Within HSE06, Ru on Zr's site in monoclinic ZrO2 in P21/c (charge -3, spin 1/2, about C1 symmetry, nucleus: O with 2 Zr at 1.92 to 2.00 Å, 2.89 Å from the atom with the most spin) (remark: this charge is never the stable one; the sign means little, as η is near 1) is found to have an electric quadrupole interaction constant eQV_zz/h of O-17 of 1.29 MHz and a η_EFG of 1.

Within r²SCAN on HSE06 geometries, a defect pair of a calcium-on-hafnium substitution and copper in an interstitial position in m-hafnia (charge 0, spin 1/2, about C1 symmetry, nucleus: O with 1 Cu at 1.94 Å and 3 Hf at 2.15 to 2.21 Å, 1.94 Å from the atom with the most spin) is found to have an electric quadrupole interaction constant eQV_zz/h of O-17 of -3.31 MHz and a Voronoi spin population of the atom of 0.099 electrons.

A defect pair of a fluorine-on-oxygen substitution and a fluorine-on-oxygen substitution in α-aluminum oxide (charge -1, spin 1/2, about C1 symmetry, nucleus: O with 3 Al at 1.82 to 1.89 Å, 2.45 Å from the atom with the most spin) was studied in r²SCAN on HSE06 geometries (remark: this charge is never the stable one), where its electric quadrupole interaction constant eQV_zz/h of O-17 equals 2.98 MHz and its Voronoi spin population of the atom equals 0.049 electrons.

An osmium-on-magnesium substitution in magnesia (charge +3, spin 3/2, about Oh symmetry, nucleus: O with 6 Mg at 2.08 to 2.14 Å, 3.6 Å from the atom with the most spin, mean of 8 alike) was studied in r²SCAN on HSE06 geometries, where its electric quadrupole interaction constant eQV_zz/h of O-17 equals -0.07 MHz and its Voronoi spin population of the atom equals 0.004 electrons.